Simulation summary

With LDA, we obtain for the (11-20) surface of CdZnSe2 (P3m1) (8.1 Å film) an ionization potential of 5.98 eV.
Calculations on the (11-20) surface of CdAs2O6 (P-31m) (7.3 Å film) with AM05 yield an ionization potential of 7.43 eV.